First-principles data

cubic boron arsenide in F-43m, no. 216, As_B, net spin 1 μB at charge +1 and 0 μB at charge 0; HISS (remark: such barriers missed their lab check, and real ones can be far lower); Marcus capture barrier (electron capture at charge +1) 0.93 eV
amorphous InGaZnO4, O atom (bonded to 1 In, 2 Ga and 1 Zn; to 1 In and 2 Ga without the defect; 3.10 Å from the defect) at an O vacancy with one H 2.3 Å away (charge -1; as H on metal; the missing O was bonded to 1 In and 2 Ga; the metals nearest to the vacant site are Ga at 1.5 Å, Zn at 1.6 Å, Zn at 2.3 Å, Ga at 2.5 Å and Ga at 3.0 Å); r²SCAN (remark: not checked against measurements; a learned potential made the glass; metals trap two of the electrons, and in HSE06 such forms are almost never as stable as charge +1; without the cell's charged background, about 0.2 eV higher per unit of positive charge; with the core hole its sign may differ); initial-state O 1s binding-energy shift (relative to its element's mean in the defect-free film) 0.29 eV; initial-state O 1s binding-energy shift (relative to the same atom without the defect) -0.25 eV
atomic H on Si-terminated NiSi2(111) with 5.2 H per nm² preadsorbed, 1.15 nm² cell; rev-vdW-DF2; net Bader charge on the adsorbate -0.60 e; work function change on adsorption 0.00 eV; highest harmonic wavenumber of the adsorbate 2032 cm-1
reaction RhCl(CO)2* + Si* → Rh(CO)2* + SiCl* on the Rh(100) surface; harmonic transition-state theory on r2SCAN+rVV10//rev-vdW-DF2 (remark: the same calculation in rev-vdW-DF2 missed its lab check on barriers; a lower path, on which other bonds change too, may exist); log10 of the forward rate constant in s⁻¹ (200 °C, per site at unit coverages) 2.4; log10 of the forward rate constant in s⁻¹ (300 °C, per site at unit coverages) 4.3; log10 of the forward rate constant in s⁻¹ (400 °C, per site at unit coverages) 5.6; log10 of the backward rate constant in s⁻¹ (300 °C, per site at unit coverages) 2.3
the reaction Co(tmeda)Cl2* → Co(CH3N(CH3)CH2CHN(CH3)CH3)Cl2* + H* on Si-terminated CoSi2(111) precovered with 8.1 H per nm², 1.49 nm² cell, tmeda: tetramethylethylenediamine; optB88-vdW//rev-vdW-DF2 (remark: the same calculation in rev-vdW-DF2 missed its lab check on clean surfaces' barriers; the layer has a lower arrangement that the search missed; the barrier may be too low, as DFT didn't follow the whole path); energy of the transition state relative to the gas-phase reactant -0.71 eV
Si4O5N2 glass, reaction Si-N + H2 → Si-H + H-N of one molecule with one Si-N bond, at one 1.73 Å bond picked as typical, with the attacked Si bonded to 2 O and 2 N, and the leaving N to 3 Si at angles of 131° and 131° to the bond; PBE0-D3(BJ) on r2SCAN+rVV10 geometries (remark: the same calculation in r2SCAN+rVV10 missed its lab check on reaction energies; a learned potential made the glass; the attacked bond doesn't fully break); reaction energy (from the free gas and the empty glass, negative if favourable) 1.37 eV
Ce-substituted wurtzite ZnO (cation-site fraction 2.08%) with compensating cation vacancies (cation-site fraction 2.08%), stress-free, one quasi-random Zn46CeO48 cell, uniform polarization reversal through the layered hexagonal structure; GGA-PBEsol (remark: the same calculation in r2SCAN+rVV10 missed its lab check; real films switch at far lower fields); intrinsic coercive field from the path's steepest slope (forward) 18.4 MV/cm; intrinsic coercive field from the path's steepest slope (backward) 18.6 MV/cm
Si3≡C• dangling bond near the Al2O3/4H-SiC(0001) interface, 0.9 Å into the 4H-SiC from interface 2, the C face, (000-1), of 4H-SiC against Al2O3, total charge +1, reaction: C-H → bare C + H in a nearby bond; HISS + transition-state theory with a kT/h prefactor (remark: one path at one site in one model; the bonds that change differ from those named; the same calculation in HSE06 missed its lab check); log10 of the zero-point-corrected reverse rate per second (at 125 °C) -23.6; log10 of the zero-point-corrected reverse rate per second (at 400 °C) -8.4